Computed values

| Crystal | Symmetry | Theory | Result |
|---|---|---|---|
| Au2PdGa | Fmmm | r2SCAN | n(Ga 4p) per atom summed over filled states 2.3; E_F-referenced center of mass of the occupied Ga 4p partial DOS -4.43 eV |
| Sr8Sb5S | I-4 | r2SCAN+rVV10 | n(Sb 5s) per atom summed over filled states 1.8; E_F-referenced center of mass of the occupied Sb 5s partial DOS -7.96 eV; n(Sb 5p) per atom summed over filled states 4.9; E_F-referenced center of mass of the occupied Sb 5p partial DOS -1.03 eV; n(S 3p) per atom summed over filled states 5.4; E_F-referenced center of mass of the occupied S 3p partial DOS -2.67 eV |
| ScB2C | Pbam | r2SCAN | n(Sc 3d) per atom summed over filled states 1.7; E_F-referenced center of mass of the occupied Sc 3d partial DOS -3.49 eV; n(B 2p) per atom summed over filled states 2.5; E_F-referenced center of mass of the occupied B 2p partial DOS -5.47 eV; n(C 2p) per atom summed over filled states 3.4; E_F-referenced center of mass of the occupied C 2p partial DOS -5.44 eV |
| Ni2PuO6 | Pnnm | r2SCAN+U | n(O 2p) per atom summed over filled states 4.6; E_F-referenced center of mass of the occupied O 2p partial DOS -3.14 eV |
| CaSiO3 (calcium metasilicate) | C2/c | r2SCAN | n(Si 3p) per atom summed over filled states 0.9; centroid of the occupied Si 3p PDOS (E_VBM = 0) -4.09 eV; n(O 2p) per atom summed over filled states 5.2; centroid of the occupied O 2p PDOS (E_VBM = 0) -2.30 eV |
| Sr2Bi4Sb | Fmmm | r2SCAN+rVV10 | n(Sb 5p) per atom summed over filled states 3.6; E_F-referenced center of mass of the occupied Sb 5p partial DOS -2.65 eV |
| BaLaCuCoO5 | P4mm | r2SCAN+U | n(Ba 5p) per atom summed over filled states 5.9; centroid of the occupied Ba 5p PDOS (E_VBM = 0) -11.15 eV; n(La 5d) per atom summed over filled states 1.2; centroid of the occupied La 5d PDOS (E_VBM = 0) -2.80 eV; n(La 4f) per atom summed over filled states 0.2; centroid of the occupied La 4f PDOS (E_VBM = 0) -1.57 eV |
| RhCmO3 | Pnma | r2SCAN | n(O 2p) per atom summed over filled states 4.8; centroid of the occupied O 2p PDOS (E_VBM = 0) -4.10 eV |
| Mg3MnTa3N8 | R-3m | r2SCAN | n(Mn 3d) per atom summed over filled states 5.1; E_F-referenced center of mass of the occupied Mn 3d partial DOS -4.41 eV; n(Ta 5d) per atom summed over filled states 2.8; E_F-referenced center of mass of the occupied Ta 5d partial DOS -5.43 eV; n(N 2p) per atom summed over filled states 4.4; E_F-referenced center of mass of the occupied N 2p partial DOS -4.59 eV |
| AgPdCl6 | C2/c | r2SCAN+rVV10 | n(Ag 4d) per atom summed over filled states 9.5; centroid of the occupied Ag 4d PDOS (E_VBM = 0) -3.24 eV; n(Pd 4d) per atom summed over filled states 8.2; centroid of the occupied Pd 4d PDOS (E_VBM = 0) -4.24 eV; n(Cl 3p) per atom summed over filled states 5.3; centroid of the occupied Cl 3p PDOS (E_VBM = 0) -2.51 eV |
| AgGa2S4 | P-42m | r2SCAN | n(Ag 4d) per atom summed over filled states 9.7; E_F-referenced center of mass of the occupied Ag 4d partial DOS -3.37 eV; n(Ga 4s) per atom summed over filled states 0.9; E_F-referenced center of mass of the occupied Ga 4s partial DOS -7.75 eV; n(Ga 4p) per atom summed over filled states 1.7; n(S 3p) per atom summed over filled states 4.6 |
| La4Ag3Sn | I4/mmm | r2SCAN | n(La 5d) per atom summed over filled states 2.2; E_F-referenced center of mass of the occupied La 5d partial DOS -1.74 eV; n(La 4f) per atom summed over filled states 0.1; E_F-referenced center of mass of the occupied La 4f partial DOS -1.40 eV; n(Ag 4d) per atom summed over filled states 9.7; E_F-referenced center of mass of the occupied Ag 4d partial DOS -4.95 eV |
| TlInUCl6 | P-31c | r2SCAN+U | n(U 6d) per atom summed over filled states 2.1; n(U 5f) per atom summed over filled states 2.7; centroid of the occupied U 5f PDOS (E_VBM = 0) -1.14 eV; n(Cl 3p) per atom summed over filled states 5.3; centroid of the occupied Cl 3p PDOS (E_VBM = 0) -2.85 eV |
| BaSrYBiO6 | P222 | r2SCAN | n(Ba 5p) per atom summed over filled states 5.9; centroid of the occupied Ba 5p PDOS (E_VBM = 0) -10.50 eV; n(Y 4d) per atom summed over filled states 1.3; centroid of the occupied Y 4d PDOS (E_VBM = 0) -2.09 eV; n(Bi 6s) per atom summed over filled states 0.9; centroid of the occupied Bi 6s PDOS (E_VBM = 0) -8.14 eV |
| Cs2Gd2Bi2S | I4/mmm | r2SCAN+rVV10 | n(Cs 5p) per atom summed over filled states 6.0; E_F-referenced center of mass of the occupied Cs 5p partial DOS -9.74 eV; n(Gd 5d) per atom summed over filled states 1.9; n(Gd 4f) per atom summed over filled states 7.1; E_F-referenced center of mass of the occupied Gd 4f partial DOS -5.77 eV; n(Bi 6s) per atom summed over filled states 1.7 |
| TaNbMo3 | C2/m | r2SCAN | n(Ta 5d) per atom summed over filled states 3.9; E_F-referenced center of mass of the occupied Ta 5d partial DOS -2.20 eV; n(Nb 4d) per atom summed over filled states 4.2; E_F-referenced center of mass of the occupied Nb 4d partial DOS -2.18 eV; n(Mo 4d) per atom summed over filled states 5.2; E_F-referenced center of mass of the occupied Mo 4d partial DOS -2.36 eV |
| Li2PuO4 | Pnma | r2SCAN+U | n(Pu 6d) per atom summed over filled states 1.6; centroid of the occupied Pu 6d PDOS (E_VBM = 0) -3.87 eV; n(Pu 5f) per atom summed over filled states 4.7; centroid of the occupied Pu 5f PDOS (E_VBM = 0) -2.07 eV; n(O 2p) per atom summed over filled states 4.6; centroid of the occupied O 2p PDOS (E_VBM = 0) -2.77 eV |
| Ti2Ir2Sn | P4/mbm | r2SCAN | n(Ti 3d) per atom summed over filled states 2.8; E_F-referenced center of mass of the occupied Ti 3d partial DOS -2.61 eV; n(Ir 5d) per atom summed over filled states 8.0; E_F-referenced center of mass of the occupied Ir 5d partial DOS -3.32 eV; n(Sn 5s) per atom summed over filled states 1.4; E_F-referenced center of mass of the occupied Sn 5s partial DOS -8.16 eV |
| CrO(PO4) | Cc | r2SCAN+U | n(Cr 3d) per atom summed over filled states 3.9; centroid of the occupied Cr 3d PDOS (E_VBM = 0) -4.13 eV; n(P 3p) per atom summed over filled states 1.0; centroid of the occupied P 3p PDOS (E_VBM = 0) -5.57 eV; n(O 2p) per atom summed over filled states 4.8; centroid of the occupied O 2p PDOS (E_VBM = 0) -3.38 eV |
| Sc4Ir3Ag | R-3m | r2SCAN | n(Sc 3d) per atom summed over filled states 1.9; E_F-referenced center of mass of the occupied Sc 3d partial DOS -2.64 eV; n(Ir 5d) per atom summed over filled states 8.1; E_F-referenced center of mass of the occupied Ir 5d partial DOS -2.87 eV; n(Ag 4d) per atom summed over filled states 9.7; E_F-referenced center of mass of the occupied Ag 4d partial DOS -5.66 eV |
| Mg3Zr12Zn | P4/mmm | r2SCAN | n(Zr 4d) per atom summed over filled states 3.3; E_F-referenced center of mass of the occupied Zr 4d partial DOS -1.19 eV; n(Zn 3d) per atom summed over filled states 9.9; E_F-referenced center of mass of the occupied Zn 3d partial DOS -6.68 eV |
| MgPd3B | Cm | r2SCAN | n(Pd 4d) per atom summed over filled states 9.3; E_F-referenced center of mass of the occupied Pd 4d partial DOS -3.52 eV; n(B 2p) per atom summed over filled states 2.5; E_F-referenced center of mass of the occupied B 2p partial DOS -4.61 eV |
| Sr2GdBiO6 | P21/c | r2SCAN | n(Gd 5d) per atom summed over filled states 1.3; centroid of the occupied Gd 5d PDOS (E_VBM = 0) -2.11 eV; n(Gd 4f) per atom summed over filled states 7.1; centroid of the occupied Gd 4f PDOS (E_VBM = 0) -1.80 eV; n(Bi 6s) per atom summed over filled states 1.0; centroid of the occupied Bi 6s PDOS (E_VBM = 0) -8.19 eV |
| Ba7Al(BO3)6 | R-3 | r2SCAN | n(O 2p) per atom summed over filled states 5.1; E_F-referenced center of mass of the occupied O 2p partial DOS -2.34 eV |